| formula | space group | case | method | remark | result |
|---|---|---|---|---|---|
| clean W(110) | - | reaction Hf(OiPr)4 → Hf(OiPr)3* + OiPr* (Hf(OiPr)4 = tetraisopropoxohafnium) at a full inhibitor layer of acetylacetone (enol) (bound by Hacac → C5H7O2* + ½ H2; 2.7 per nm²), 1.48 nm² periodic slab, gas held at 10 Pa | transition-state theory on rev-vdW-DF2//r2SCAN+rVV10 | not checked against measurements; an unconfirmed saddle; the product can fall back, so it assumes a further step that takes 1 s; with estimated vibrations | log10 of the site-normalized net reaction rate in s⁻¹ at 150 °C, with competing channels neglected -34.2; log10 of the site-normalized net reaction rate in s⁻¹ at 250 °C, with competing channels neglected -31.2; log10 of the site-normalized net reaction rate in s⁻¹ at 350 °C, with competing channels neglected -29.2 |
| Si₂N₂O | Cmc2₁ | (V_{O} + Al_{Si}) complex, charge 0, spin 1/2, about C1 symmetry, nucleus: N with 3 Si at 1.71 to 1.74 Å, 1.71 Å from the atom with the most spin, the 3rd highest in isotropic coupling's size of 3 such | HSE06 | this charge is never the stable one | N_p↑ − N_p↓ in the atom's PAW sphere 0.047 electrons |
| gaseous PtOBr⁺ | - | triplet, cation of: bromooxoplatinum | B2GP-PLYP-D3(BJ)//ωB97X-D3(BJ) | - | ΔE_elec (quintet − triplet) 0.94 eV |
| CoCp(CO)2 adsorbed on α-quartz SiO2(0001) with 9.7 geminal silanols per nm² | - | intact molecule, surface coverage 0.70 nm^-2 | HSE06-D3//r2SCAN+rVV10 | the same calculation in r2SCAN+rVV10 missed its lab check | electronic adsorption energy ΔE_ads, exothermic negative -0.48 eV |
| AlPt | P2₁3 | freestanding 0.61-nm-diameter nanowire oriented along the [110] direction, modeled as a periodic Al₇Pt₇ cell of 14 atoms | RPBE on rescaled r2SCAN geometries | this method missed its lab check on elements' work functions; partly reconstructed from the ideal cut | work function Φ 4.45 eV |
| initially unpassivated ruthenium (101̄0) surface with oxygen adsorbed to an areal density of 13.1 atoms/nm² | - | reaction O(g) → O(surface), 0.92 nm² surface cell | r2SCAN+rVV10 | this method missed its lab check; r2SCAN+rVV10's magnetism here may be an artefact | mean ΔE_rxn from zero up to this coverage -5.27 eV |
| Be-doped polar orthorhombic ZrO₂ (Pca2₁) with Be on 3.12% of cation sites and charge-compensating vacancies on 1.56% of O sites | - | (001) film with ε_xx = ε_yy = 0% in the film plane, one quasirandom Zr₃₁BeO₆₃ supercell, monodomain, index 1 for the long axis, index 3 for the polarization direction relative to fluorite | r²SCAN | not checked against measurements | d33,eff of a clamped film along the film normal -7.33 pm/V |
| regular silicon-silicon bond near the interface of SiO₂ with (110) silicon (structural model 2) | - | 1.9 Å into the Si from interface 2, at a site bonded to 1 O + 3 Si, Fermi level at the VBM of Si | r²SCAN | one site in one model; not checked against measurements | E_f(q = 0) relative to the neutral as-built site 0.00 eV |
| MoSi₂ | I4/mmm | freestanding 0.8-nm-diameter nanowire oriented along the [100] direction, modeled as a periodic Mo₄Si₈ cell of 12 atoms | r²SCAN | - | broken-bond fraction of the ideal bulk-truncated structure (bulk bonds ≤ 3.13 Å) 35 %; fraction of undercoordinated atoms in the ideal bulk-cut structure 83 % |
| Ta_Al defect in the topmost plane of the Al-terminated (110) surface of Al₃Ti | - | - | RPBE on rescaled rev-vdW-DF2 geometries | the same calculation in rev-vdW-DF2 missed its lab check on pure metals | E_sub (Ta replacing Al, solid Ta and Al as references) 1.94 eV; segregation energy relative to the equivalent site 5.4 Å below the surface (negative if this site is favored) 0.74 eV |
| gas-phase ion-pair formation e⁻ + MoOCl(NEtMe) → MoO(NEtMe)⁺ + Cl⁻ + e⁻ | - | - | PBE0-D3(BJ)//ωB97X-D3(BJ) | not checked against measurements; a ground state's spin is unsure | thermochemical threshold at 0 K 8.01 eV |
| Mg at the Σ13 (510)[001] symmetric tilt grain boundary in fcc Cu | - | substituted for the most compressed Cu atom, one solute atom per 0.98 nm² of grain boundary | r²SCAN | this method missed its lab check | ΔE_seg (bulk Cu substitutional reference, negative = exothermic segregation) 0.52 eV |